Computed values

Compound, Space group, Case, Method, Remark, Result
amorphous gallium zinc oxide with an atomic Ga:Zn ratio of 5:1, -, "O atom (bonded to 3 Ga; 3.12 Å from the defect) at an O vacancy with one H 3.9 Å away (charge +1; as H on metal; the missing O was bonded to 3 Ga; the metals nearest to the vacant site are Ga at 1.8 Å, Ga at 2.1 Å, Ga at 2.4 Å, Ga at 2.9 Å and Ga at 3.2 Å)", DFT-r2SCAN, "not checked against measurements; a learned potential made the glass; without the cell's charged background, about 0.2 eV higher per unit of positive charge; with the core hole its sign may differ", initial-state O 1s binding-energy shift (relative to its element's mean in the defect-free film) 0.32 eV; initial-state O 1s binding-energy shift (relative to the same atom without the defect) 0.25 eV
polar Pca2₁ ZrO₂ with cation-site La and anion-site H fractions of 6.25% and 3.12% respectively, -, "0 GPa, one Zr₃₀La₂O₆₂H₂ quasirandom supercell, lowest of the unconstrained ferroelectric switching paths found, 32 formula units", DFT (LDA), not checked against measurements, switching barrier 35.9 meV per formula unit
alpha-Al2O3, R-3c, "Be on Al's site, net spin 1 μB at charge 0 and 0 μB at charge -1", DD-r2SCAN, -, mass-weighted displacement ΔQ between the charge states (0/-1) 1.62 amu^½ Å; largest displacement of an atom between the charge states (0/-1) 0.16 Å
the first intermediate in the aqueous cleavage of the Si-Si bond of Si(SiH3)(OH)2-SiH3 (a cluster model of silicon) by F⁻, -, "2 further explicit waters, etchant at 1 mol/L, associative path; at this point: adduct", ωB97M-V/SMD//B3LYP-D4, -, Si-Si Wiberg bond order (bond to the leaving group) 0.90; intrinsic atomic orbital charge on the central Si 1.16 e; intrinsic atomic orbital charge on the leaving Si 0.29 e; Si-F Wiberg bond order (new bond) 0.39
clean β-Ga₂O₃(010) surface, -, "reacted AlEt3 (split into C4H10Al (on Ga and O) and C2H5 (on Ga)), surface coverage 0.73 nm⁻²", r2SCAN on r2SCAN+rVV10 geometries, "the surface is metastable, as it has a lower form; other products may be lower", shift of the vacuum level by the adsorbate (relative to the adsorbate-free surface) -0.74 eV
underdense amorphous InGaZnO₄ of density 5.24 g/cm³, -, "O atom (bonded to 1 In and 2 Ga; 3.00 Å from the defect) at an O vacancy holding one H (charge -1; as H on metal; the missing O was bonded to 1 In, 1 Ga and 1 Zn; nearest metals Ga at 1.5 Å, Zn at 1.7 Å, In at 2.3 Å, Zn at 3.0 Å and Zn at 3.3 Å)", LAK on r2SCAN geometries, "such values missed their lab check; a learned potential made the glass; it may ionize in a larger cell; metals trap two of the electrons, and in HSE06 such forms are almost never as stable as charge +1", quadrupole coupling C_Q of ¹⁷O 4.71 MHz
(0001)-oriented wurtzite Zn₀.₆₇Mg₀.₃₃O between short-circuited tantalum-terminated TaC(111) electrodes, -, "8 cation planes across the film, ordered cation sublattice with zigzag chains of the minority species, film's in-plane lattice imposed on NaCl-type TaC, no domain walls", r2SCAN+rVV10, "the same calculation in HSE06 missed its lab check; an interface reacted; a band edge is near the Fermi level in r2SCAN+rVV10, so carriers may spill into the film", electron barrier (interface that the polarization points away from) 0.03 eV; electron barrier (interface that the polarization points toward) -0.27 eV; hole barrier (interface that the polarization points away from) 2.12 eV; hole barrier (interface that the polarization points toward) 2.42 eV
gaseous Fe(CO)5, -, name: pentacarbonyliron, CCSD(T)//ωB97X-D3(BJ), not checked against measurements; spin-contaminated, adiabatic electron affinity (the anion is in loosely held pieces) 0.61 eV; anion vertical detachment energy (the anion is in loosely held pieces) 3.03 eV
Ba-doped antipolar orthorhombic Pbca Hf₀.₅Zr₀.₅O₂ with 3.12% Ba on the cation sites and 1.56% charge-compensating O vacancies on the O sites, -, "ε_xx = ε_yy = +2% referred to the polar phase's (001) plane, this phase's own lowest-energy orientation, one SQS realization, Zr₁₆Hf₁₅BaO₆₃", HSE06 on r2SCAN+rVV10 geometries, not checked against measurements, highest filled level relative to the polar Pca21 film's (aligned at the anions) -0.17 eV; lowest empty level relative to the polar Pca21 film's (aligned at the anions) 0.13 eV
the product complex of the gas-phase ligand exchange WH3(O)Cl + AlH3 → WH4(O) + AlH2Cl, -, singlet, ωB97M-V//ωB97X-D3(BJ), not checked against measurements, enthalpy at 298 K relative to the separated reactants -165.3 kJ/mol
"H₂ on the rutile SnO₂ (110) surface, bare", -, "coverage 0.78 per nm², reacted: split into H (on O) and H (on Sn), 1 H-H bond opened", rev-vdW-DF2//r2SCAN+rVV10, depends on the slab's thickness; other products may be lower, reactive adsorption energy from the gas (negative if exothermic) -1.06 eV
amorphous Ga-Zn oxide (Ga:Zn = 2:1), -, "O atom (bonded to 3 Ga; 3.74 Å from the defect) at interstitial H (charge -1; as a hydroxyl; nearest metals Zn at 2.3 Å, Ga at 2.4 Å, Zn at 2.9 Å, Ga at 2.9 Å and Ga at 3.1 Å)", HSE06 on r2SCAN geometries, such values missed their lab check; a learned potential made the glass; metals trap two of the electrons; includes a lasting rearrangement of the glass, quadrupole coupling C_Q of ¹⁷O 5.49 MHz